* single Co adatom on the Ru_0.75Bi_0.25 top layer of Ru(0001): transition-state theory on PBEsol (remark: not checked against measurements; the adatom is metastable, as it's lower once it enters or rearranges the surface; the clean slab's structure differs between functionals; the added element's arrangement is assumed; the prefactor is assumed, and may be tenfold off) rate per path of exchange with a surface atom (25 °C) 0.95 s⁻¹, rate per path of exchange with a surface atom (100 °C) 350 s⁻¹, rate per path of exchange with a surface atom (250 °C) 290000 s⁻¹, rate per path of exchange with a surface atom (400 °C) 1.2e+07 s⁻¹
* the reaction CH3CH2CH2CH* → CH3CH2CH2C* + H* on Co/Si-terminated CoSi2(110): rev-vdW-DF2 (remark: not checked against measurements) reaction energy (each species adsorbed separately) 0.42 eV
* β-Si3N4(0001) with 6.0 NH2 and 6.0 NH per nm², etch step (*N)2(*NH)HfF + HF(g) + H2O(g) → (*N)2HfF2···*NH2 + H2O(g) (HF adding across the Hf-N back bond (to *NH), with H2O as the proton's relay; Hf in place of the reacting Si atom; the site also has a dative bond to *NH), 1.50 nm² cell: HSE06-D3(BJ)//r²SCAN+rVV10 with a ωB97M-V cluster correction (remark: r2SCAN+rVV10 missed its lab check on barriers) activation barrier (from the adsorbed state) 0.77 eV
* diamond-cubic Ge (Fd-3m), Ga on Ge's site next to a vacancy of Ge, at the measured lattice, charge -2, spin 1/2, about Cs symmetry, nucleus: Ge with 4 Ge at 2.45 to 2.52 Å, 2.52 Å from the atom with the most spin, mean of 2 alike: DD-PBE0 on HSE06 geometries (remark: probably depends on the cell's size; sensitive to the k-mesh) net spin on the atom (in its Voronoi cell) 0.054 electrons
* reaction Ta((CH3)3CN)(N(CH3)2)2* → Ta((CH3)3CN)(N(CH3)2)* + N(CH3)2* on N-terminated ε-TaN(10-11): harmonic transition-state theory on r²SCAN+rVV10//rev-vdW-DF2 (remark: the same calculation in rev-vdW-DF2 missed its lab check on barriers) log10 of the forward rate constant in s⁻¹ (200 °C) 2.0, log10 of the forward rate constant in s⁻¹ (300 °C) 4.0, log10 of the forward rate constant in s⁻¹ (400 °C) 5.4, log10 of the backward rate constant in s⁻¹ (300 °C, per site at unit coverages) 3.5
* amorphous indium gallium zinc oxide with an atomic ratio of In:Ga:Zn = 1:2:1, O atom (bonded to 1 In, 2 Ga and 1 Zn; 3.63 Å from the defect) at interstitial H (charge +1; as a hydroxyl; nearest metals Ga at 2.5 Å, Ga at 2.5 Å, Zn at 2.9 Å, In at 3.0 Å and In at 4.0 Å): LAK on r²SCAN geometries (remark: such values missed their lab check; a learned potential made the glass; includes a lasting rearrangement of the glass) quadrupole coupling C_Q of ¹⁷O -2.86 MHz
* Si(100)-(2×1) with one OH and one H coadsorbed on each dimer in a non-alternating arrangement along the row, Al atom (in C6H19AlN3; bonded to 3 N, and to O of the surface) of reacted Al(NMe2)3 (turned into C6H19AlN3 (with H from the slab, on O)), coverage 0.85 per nm²: HSE06 ΔSCF on r²SCAN+rVV10 geometries (remark: its lab check passed, but had no case like this; the surface is metastable, as it has a lower form; its calibration, in a metal, may not carry over; other products may be lower) core-level Al 2p3/2 binding energy (from the vacuum level of the adsorbate-free surface, calibrated to one measured line) 77.94 eV
* monoclinic HfO2, (Sn_Hf + C_O) complex, on the O site with 3 Hf neighbours at a mean 2.08 Å, net spin 0 μB at charge +2 and 1 μB at charge +1, in a metastable form at charge +1: HISS (remark: it has rearranged away from the named sites; one charge is never the lowest (negative U); such values missed their lab check) relaxation energy (charge +2, from the geometry of charge +1) 1.32 eV, Huang Rhys factor (charge +2, from the geometry of charge +1) 43, effective phonon energy (charge +2, along the +2/+1 configuration coordinate) 26 meV, relaxation energy (charge +1, from the geometry of charge +2) 0.99 eV, Huang Rhys factor (charge +1, from the geometry of charge +2) 38, effective phonon energy (charge +1, along the +2/+1 configuration coordinate) 20 meV
* amorphous Ga-Zn-O with Ga:Zn = 1:5, Zn atom (bonded to 4 O; 3.39 Å from the defect) at interstitial H (charge -1; as a hydroxyl; nearest metals Zn at 2.4 Å, Zn at 2.5 Å, Zn at 2.5 Å, Zn at 2.8 Å and Zn at 3.1 Å): HSE06 on r²SCAN geometries (remark: such values missed their lab check; a learned potential made the glass; it may ionize in a larger cell; metals trap two of the electrons, and in HSE06 such forms are almost never as stable as charge +1) quadrupole coupling C_Q of ⁶⁷Zn -18.3 MHz
* thermal ALD of Ir on Ir(100) from IrCp(CO)2, then H2O, doses: 10 Pa for 2 s then 100 Pa for 10 s, with 5 s purges: a mean-field microkinetic model on RPBE//rev-vdW-DF2 (worse than guessing on published processes) (remark: this model missed its lab check; the precursor already loosens a ligand as it lands; the model has no sink for the precursor's carbon, so any that stays limits growth; no sign that the precursor is stable) highest temperature of the ALD window (scanned from 50 to 400 °C) 400 °C
* alpha-quartz SiO2 (P3221), C on Si's site next to F on O's site, net spin 1 μB at charge 0 and 0 μB at charge -1, in a metastable form at charge -1: DD-r²SCAN (remark: it has rearranged away from the named sites; such barriers missed their lab check, and real ones can be far lower) classical capture barrier from the configuration-coordinate curves (electron capture at charge 0) 0.00 eV, Marcus capture barrier (electron capture at charge 0) 0.00 eV
* gaseous ZrF3(OH), name: trifluoro(hydroxo)zirconium: G0W0@ωB97X-D3(BJ)//ωB97X-D3(BJ) (remark: not checked against measurements) binding energy of occupied level 1 (counted from the highest, with levels of like energy grouped) 13.1 eV, binding energy of occupied level 2 (counted from the highest, with levels of like energy grouped) 14.8 eV, binding energy of occupied level 3 (counted from the highest, with levels of like energy grouped) 15.6 eV, binding energy of occupied level 4 (counted from the highest, with levels of like energy grouped) 16.0 eV, binding energy of occupied level 5 (counted from the highest, with levels of like energy grouped) 18.0 eV, binding energy of occupied level 6 (counted from the highest, with levels of like energy grouped) 31.1 eV
* gas-phase dissociation Hf(NMe2)3(O2CH) → Hf(NMe2)3 + O2CH: B2GP-PLYP-D3(BJ)//ωB97X-D3(BJ) (remark: not checked against measurements) bond dissociation energy at 0 K 6.16 eV
* amorphous In-Zn oxide (In:Zn = 1:2), O atom (bonded to 3 Zn; 3.33 Å from the defect) at an O vacancy holding one H (charge -1; as H on metal; the missing O was bonded to 3 In and 1 Zn; nearest metals In at 2.2 Å, In at 2.2 Å, Zn at 2.3 Å, In at 2.3 Å and In at 3.1 Å): HSE06 on r²SCAN geometries (remark: such values missed their lab check; a learned potential made the glass; it may ionize in a larger cell; metals trap two of the electrons, and in HSE06 such forms are almost never as stable as charge +1) quadrupole coupling C_Q of ¹⁷O 4.79 MHz
* Ruddlesden-Popper Sr4Hf3O10, (001) film at +2% biaxial strain, space group P21/c: DFT (PBEsol) (remark: not checked against measurements; the Ruddlesden-Popper cell can't hold tilts that may lower it) strain energy relative to the stress-free cell 156.8 meV per formula unit, mean in-plane stress (positive if tensile) 5.2 GPa
* wurtzite AlN, (S_N + Hf_Al) complex, charge +1, spin 1/2, about Cs symmetry, nucleus: Al with 4 N at 1.86 to 1.96 Å, 2.83 Å from the atom with the most spin: DD-PBE0 on HSE06 geometries quadrupole coupling eQVzz/h of ²⁷Al -5.53 MHz, net spin on the atom (in its Voronoi cell) 0.018 electrons
* isolated slab with 6 metal-atom layers built from bulk antipolar Pbca HfO2 in the (001) orientation, indexed on a 10.0 × 5.2 × 5.0 Å cell, bare, doped with 1 Si for Hf per 52 Å² cell, dopants in the second cation layer: r²SCAN on r²SCAN+rVV10 geometries (remark: not checked against measurements; includes a lasting rearrangement of the host) solution energy (taking up α-cristobalite and giving off monoclinic HfO2) 0.802 eV per Si, change on doping in the vacuum-level step (face near the dopants minus far face) -0.34 eV
* the gas-phase abstraction MoCl5 + GeH3 → MoCl4 + GeH3Cl: r²SCAN-D4//ωB97X-D3(BJ) (remark: the same calculation in ωB97M-V missed its lab check on transition metals' reaction enthalpies) reaction enthalpy at 298 K -199.0 kJ/mol
* second transition state in the aqueous oxidation of the Ge-Ge bond of Ge(GeH3)(OH)2-GeH3 (a cluster model of germanium) by H2SO5, 3 further explicit waters, etchant at 1 mol/L, its parts already together, multistep oxidation; at this point: 2 Ge-O bonds form, Ge-Ge breaks, O-O breaks and 2 H transfers: ωB97M-V/SMD//B3LYP-D4 (remark: probably too high, as this functional overestimates saddles with a long O-O bond) Ge-Ge Wiberg bond order (bond to the leaving group) 0.66, intrinsic atomic orbital charge on the central Ge 1.00 e, intrinsic atomic orbital charge on the leaving Ge 0.32 e, Ge-O Wiberg bond order (forming bond) 0.07
* 4H-SiC (P63mc, #186), (Mg_Si + Al_Si) complex, 4H polytype, charge -1, spin 1, on the hexagonal site of Si and the quasi-cubic site of Si, about Cs symmetry, nucleus: Mg with 4 C at 2.06 to 2.15 Å, part of the defect, 2.13 Å from the atom with the most spin: PBEsol on HSE06 geometries (remark: the isotropic part lacks core polarization) isotropic ²⁵Mg hyperfine coupling a 2.04 MHz, axial ²⁵Mg hyperfine coupling b (A∥ = a + 2b) 1.34 MHz
* Si(CH3)(OH)2–OSi(OH)3 + H3PO4·H3O⁺ (aqueous Si–O cleavage, low-k OSG cluster model), 3 further explicit waters, etchant at 1 mol/L, its parts already together, associative path: ωB97M-V/SMD//B3LYP-D4 (remark: this method missed its lab check; the change with temperature is unreliable) Gibbs energy barrier at 80 °C (largest rise from the reactants or any minimum reached first) 90.5 kJ/mol, log10 of the Eyring rate per bond in s⁻¹ (80 °C, 1 mol/L of preassociated etchant) -0.5, Gibbs energy barrier at 160 °C (largest rise from the reactants or any minimum reached first) 107.9 kJ/mol, log10 of the Eyring rate per bond in s⁻¹ (160 °C, 1 mol/L of preassociated etchant) -0.1
* fluorinated m-ZrO2(-111) with 18.0 F/nm², ligand transfer F* + SnCl4 → Cl* + SnFCl3, which hands Cl to a top Zr atom (originally bonded to 5 F and 3 O), 1.33 nm² cell: rev-vdW-DF2//r²SCAN+rVV10 (remark: not checked against measurements; the ligand ends on another atom; the starting site has a lower form; the surface is metastable, as it has a lower form) reaction energy (from the most strongly bound state found to the separated products) 0.95 eV
* Si-terminated NiSi2(111) under thermal ALD of NiSi2 with Ni(EtCp)2 and SiH3N(CH3)2 pulses in that sequence, doses: 10 Pa for 2 s then 100 Pa for 10 s, with 5 s purges: a mean-field microkinetic model on r²SCAN+rVV10//rev-vdW-DF2 (worse than guessing on published processes) (remark: this model missed its lab check; growth from the precursor alone may be false; the model has no sink for the precursor's carbon, so any that stays limits growth; saturation is unsure, as dense layers rebuild the surface; a dose's limit may be the assumed depth at some temperatures) lowest temperature of the ALD window (scanned from 50 to 400 °C) 125 °C
* beta-Ga2O3 (C2/m), Hf on Ga's site next to interstitial H, charge 0, on the Ga site with 6 O at 1.94 to 2.07 Å, atom: Hf with 1 H at 2.04 Å and 6 O at 2.04 to 2.26 Å, part of the defect: r2SCAN meta-GGA Bader charge of Hf (ground state) 2.59 e
* perovskite CaTiO3 with 1 Nd for Ca and 1 Al for Ti in 8 formula units, one quasi-random cell, stress-free, space group P1, pseudocubic axes a ≤ b ≤ c: DFT (PBEsol) (remark: not checked against measurements; the perovskite cell's tilts and polarity may come from its cation order; includes local shifts around the defects) mean polar displacement of Ti along a 0.001 Å, mean polar displacement of Ti along b 0.001 Å, mean polar displacement of Ti along c 0.030 Å
* amorphous Ga-Zn-O with Ga:Zn = 1:2, O atom (neighbours Ga at 1.87 Å (which has 4 O), Zn at 1.90 Å (4 O), Zn at 2.03 Å (4 O); 3.64 Å from the defect) at an O vacancy (charge 0; the missing O was bonded to 1 Ga and 2 Zn; nearest metals Zn at 1.3 Å, Ga at 1.6 Å, Zn at 2.2 Å, Zn at 3.4 Å and Ga at 3.4 Å): r²SCAN with a full core hole (remark: such values missed their lab check; a learned potential made the glass) shift of the onset of the O K-edge absorption (relative to the same atom without the defect) -0.36 eV, shift of the centroid of the O K-edge absorption (relative to the same atom without the defect) 0.20 eV
* α-quartz GeO2 (P3121, #152), Si_Ge center, charge 0, C2 symmetry, local vibrational mode: the 5th highest of 10, in a phonon gap: r2SCAN meta-GGA (remark: its lab check passed, but had no case like this) harmonic wavenumber 673 cm-1, harmonic wavenumber (³⁰Si in place of ²⁸Si at the defect's Si) 665 cm-1
* bimolecular gas-phase exchange AlH(CH3)2 + SiCl(CH3)3 → AlH(CH3)Cl + Si(CH3)4: ωB97X-D3(BJ) Al-C distance (reacting bond in the first reactant) 1.95 Å, Al-C Mayer bond order (reacting bond in the first reactant) 1.06, Hirshfeld charge on the Al in the first reactant 0.55 e, Si-Cl distance (reacting bond in the second reactant) 2.08 Å, Si-Cl Mayer bond order (reacting bond in the second reactant) 1.09, Hirshfeld charge on the Si in the second reactant 0.39 e
* IrO2 (P42/mnm, #136), sulfur trapped by the iridium vacancy, S next to 3 O: PBEsol on rescaled r²SCAN geometries (remark: not checked against measurements) binding energy of interstitial S to the vacancy (positive if they attract, without zero-point energy) 4.70 eV, binding energy of interstitial S to the vacancy (positive if they attract, with zero-point energy from r2SCAN) 4.72 eV
* cubic Y2O3, Bi_Y center, on the Y site with 6 O neighbours at a mean 2.28 Å, net spin 1 μB at charge -1 and 0 μB at charge -2, in a metastable form at charge -2: DD-r²SCAN (remark: one charge is never the lowest (negative U); such barriers missed their lab check, and real ones can be far lower) classical capture barrier from the configuration-coordinate curves (electron capture at charge -1) 0.00 eV, Marcus capture barrier (electron capture at charge -1) 0.00 eV
* amorphous In-Ga-Zn oxide (In:Ga:Zn = 1:4:1), Ga atom (neighbours O at 1.84, 1.86 and 1.89 Å; H at 1.59 Å; nearest metal Ga at 3.06 Å; 1.59 Å from the defect) at an O vacancy holding one H (charge -1; as H on metal; the missing O was bonded to 1 In and 3 Ga; nearest metals Ga at 1.8 Å, Ga at 2.0 Å, In at 2.5 Å, Ga at 2.5 Å and Ga at 3.1 Å): HSE06 ΔSCF on r²SCAN geometries (remark: not checked against measurements; a learned potential made the glass; metals trap two of the electrons, and in HSE06 such forms are almost never as stable as charge +1; without the cell's charged background, about 0.2 eV higher per unit of positive charge) core-level Ga 2p binding-energy shift (relative to its element's mean in the defect-free film) -0.14 eV
* [Ce(C5H8NO2)(H2O)7]²⁺(aq), tricapped trigonal prismatic, doublet, ligand bound by 1 amine N and 1 carboxyl O; ligand, in any protonation state: L-prolinate: B3LYP-D4/C-PCM with no outer waters O-H bond length of the most positive H 0.970 Å, zero-point energy 788.3 kJ/mol, coordination number of Ce 9